| Compound | System | Theory | Remark | Ga 2p3/2 XPS binding energy referred to the vacuum level of the surface before adsorption and calibrated to a single measured peak [eV] |
|---|---|---|---|---|
| bare, unpassivated amorphous InGaZnO4 | Ga atom (bonded to 2 C, and to O of the surface) of intact adsorbed GaEt3, coverage 0.86 per nm² | PBEsol ΔSCF on r2SCAN+rVV10 geometries | its lab check passed, but had no case like this; one small patch, and a learned potential made the glass; partly dissociated, with a bond stretched by over 18%; its calibration, in a metal, may not carry over; at best metastable, as a reacted form is lower | 1122.76 |